Calculated properties

PBEsol predicts that ScInGeSiO₇ (P1) has a computed band-gap energy of 3.31 eV.
PBE predicts that CdInAlO₄ (R3m) has an electron band mass of 0.21 m0.
LDA predicts that the Bi_Te defect in TaMo₃S₆Te₂ (P-6m2) (1 in every 6 substituted) has a density of states within about 0.4 eV of the Fermi energy of 0.282 states/eV per atom.
LAK predicts that the (110) surface of SiSn (F-43m) (6.4 Å film, hydrogen-capped) has a computed lowest direct bandgap of 1.977 eV.
MACE-MPA-0 (machine-learned potential) gives the W_Te[0] defect (site 4 of 4) in W₃MoSe₄Te₄ (Pm) (pure-element reservoirs, 24-atom supercell) (remark: doubtful: it includes the strain energy of another functional's geometry) a defect formation enthalpy ΔH_f of 3.68 eV.
r²SCAN predicts that CdHgSTe(11-20) (R3m) (8.9-Å-thick slab) has a computed band-gap energy of 1.29 eV.
PBEsol gives NaLiSrGeS₄ (I-4) a volume per atom of 21.7 Å^3/atom.
LDA predicts that the (0001) surface of hcp Co (P63/mmc) (11.9 Å film) has an electron work function of 4.34 eV. Experimentally, the (0001) surface of Co (P63/mmc) has a work function of 5.2 eV (single crystal, (0001) face, angle-resolved photoemission).